When Cu(110) with a single Cu adatom is calculated with RPBE (remark: the same calculation in r2SCAN+rVV10 missed its lab check on barriers), the Ed (hopping, easiest direction) is 0.270 eV, the ΔE_hop, second easiest direction is 1.036 eV and the barrier for replacement of a surface-layer atom by the adatom (exchange process) is 0.319 eV.
When cleavage of the HfCl2(NH3)–Cl bond in gas-phase HfCl3(NH3) is calculated with ωB97M-V//ωB97X-D3(BJ) (remark: not checked against measurements; spin-contaminated), the bond strength (BDE, 0 K) is 5.31 eV.
We ran PBEsol on HSE06 geometries on the (V(Al) + V(O)) complex in theta-aluminium oxide (C2/m, no. 12) (charge +1, spin 1, on the Al site with 4 O at a mean 1.77 Å and the O site with 3 Al at a mean 1.83 Å, about C1 symmetry, nucleus: Al with 6 O at 1.82 to 1.95 Å, part of the defect, 3.57 Å from the atom with the most spin) and found that its ²⁷Al nuclear quadrupole coupling constant (NQCC) is 5.97 MHz and its net unpaired spin inside the atomic Voronoi polyhedron is -0.006 electrons.
We ran B2GP-PLYP-D3(BJ)//ωB97X-D3(BJ) on the dissociation of gaseous SnH3(OH) into SnH3 and OH (remark: not checked against measurements) and found that its bond strength (BDE, 0 K) is 3.84 eV.
When Mo(i) in 3C-carborundum is calculated with DD-RSH-CAM, the shortest Mo–C separation, defect charge +4 is 1.79 Å, the shortest Mo–C separation, defect charge +3 is 1.90 Å, the shortest Mo–C separation, defect charge +2 is 2.00 Å, the shortest Mo–Si separation, defect charge +1 is 2.15 Å and the shortest Mo–Si separation, defect charge 0 is 2.12 Å.
We ran DFT-HSE06 on Ti on Ga's site next to a vacancy of Ga in beta-Ga2O3 (C2/m) (charge 0, spin 1, on the Ga site with 4 O at a mean 1.84 Å and the Ga site with 4 O at a mean 1.84 Å, about C2h symmetry, nucleus: Ga with 6 O at 1.92 to 2.08 Å, 1.98 Å from the atom with the most spin, mean of 4 alike) (remark: the isotropic part lacks core polarization) and found that its ⁶⁹Ga principal hyperfine coupling constant (smallest in magnitude) is -42.3 MHz, its ⁶⁹Ga principal hyperfine coupling constant (second largest in magnitude) is -42.6 MHz and its ⁶⁹Ga A-tensor eigenvalue of largest magnitude is -43.1 MHz.
When the aqueous conversion of [Co(CN)(H2O)5]⁺ (octahedral, quartet, ligand bound by 1 C) to [Co(CN)(H2O)4]⁺ (trigonal bipyramidal, quartet, ligand bound by 1 C) (balanced by liquid water; ligand, in any protonation state: cyanide) is calculated with LC-ωPBE-D3(BJ)/SMD//B3LYP-D4 with no outer waters (remark: not checked against measurements), the ΔG° at 25 °C is 10.4 kJ mol⁻¹.
We ran LAK on r2SCAN geometries on an O atom (bonded to 2 Ga and 1 Zn; 2.63 Å from the defect) at interstitial H (charge +1; as a hydroxyl; nearest metals Zn at 2.3 Å, In at 2.6 Å, In at 2.8 Å, Ga at 2.8 Å and Zn at 3.3 Å) in amorphous phase of In-Ga-Zn-O with 1:1:2 cation stoichiometry (remark: such values missed their lab check; a learned potential made the glass) and found that its C_Q (e²qQ/h) of ¹⁷O is 4.45 MHz.
When the (N(O) + Cu(i)) complex in α-quartz silicon dioxide (q = +1, S = 1/2, approximately C1 symmetry) is calculated with DFT-HSE06, the combined contribution of all copper atoms to the net spin magnetisation is 0.66 electrons, the combined contribution of all nitrogen atoms to the net spin magnetisation is 0.21 electrons, the combined contribution of all oxygen atoms to the net spin magnetisation is 0.12 electrons and the combined contribution of all silicon atoms to the net spin magnetisation is 0.01 electrons.
We ran HSE06 (relaxed in HSE06) + transition-state theory with r2SCAN prefactors on H_i defect in amorphous In-Ga-Zn oxide, cation ratio In:Ga:Zn = 3:1:1 (N = 168 atoms, sample 4) (remark: a learned potential made the glass; the activation energy is too high, to judge by measurements) and found that its common logarithm of the defect's diffusion coefficient in cm² s⁻¹, charge state +1, 100 °C is -16.8, its common logarithm of the defect's diffusion coefficient in cm² s⁻¹, charge state +1, 200 °C is -13.7, its common logarithm of the defect's diffusion coefficient in cm² s⁻¹, charge state +1, 300 °C is -11.7 and its common logarithm of the defect's diffusion coefficient in cm² s⁻¹, charge state +1, 400 °C is -10.3.
When O(C) in cubic diamond (carbon) (+2 charge state, 1 × 10²⁰ defects per cm³, excluding phonon scattering by free carriers) is calculated with HSE06 (partly with r2SCAN force constants) + T-matrix and Boltzmann transport (remark: the same calculation in r2SCAN missed its lab check on dopants that give free carriers; from a small supercell, whose images affect the defect strongly), the lattice thermal conductivity κL at 200 K is 1690 W/m·K, the lattice thermal conductivity κL at 400 K is 731 W/m·K and the lattice thermal conductivity κL at 600 K is 593 W/m·K.
Experiment gives ScBi (Fm-3m) a = 5.954 Å (NaCl type, X-ray diffraction). We ran DFT-r2SCAN on rock-salt scandium monobismuthide (remark: without dispersion, so weakly bound layers or chains may lie too far apart) and found that its unit cell dimension a is 6.011 Å.
We ran RPBE on rescaled r2SCAN geometries on H trapped at a vacancy of Pd in Pd2Si (P-62m) (the lowest of the inequivalent Pd sites) (remark: not checked against measurements) and found that its log10 of the vacancy-to-host-atom ratio at which half of the hydrogen is trapped at 100 °C is -4.0, its log10 of the vacancy-to-host-atom ratio at which half of the hydrogen is trapped at 400 °C is -2.0 and its log10 of the vacancy-to-host-atom ratio at which half of the hydrogen is trapped at 800 °C is -1.0.
We ran a collision-limit estimate on PBE0-D3(BJ) on the gas-phase reaction ZnH(SiH3) → ZnH + SiH3 (remark: not checked against measurements) and found that its log10(k∞,max/s⁻¹) at 200 °C is -13.2, its log10(k∞,max/s⁻¹) at 300 °C is -7.9 and its log10(k∞,max/s⁻¹) at 400 °C is -4.2.
When dissociative electron attachment to gas-phase SbClBr2 yielding Cl⁻ and SbBr2 is calculated with B2GP-PLYP-D3(BJ)//ωB97X-D3(BJ) (remark: not checked against measurements), the thermochemical threshold Eth(0 K) is -0.26 eV.
When the Cu-H pair (Cu on Al's site and interstitial H) in aluminium (Al) (Fm-3m, no. 225) (supercell: 108 sites, separation: 1.80 Å, shared host neighbors: none, Al neighbors of H: 3) is calculated with DFT-r2SCAN (remark: not checked against measurements), the binding energy (positive for attraction) is 0.070 eV.